First-principles data

crystal  symmetry  case  theory  m_h* (harmonic average over directions) [m₀]
BeLiP  P4/nmm  ε = +1.5% along [001], all other strain components zero  LDA (VWN)  0.356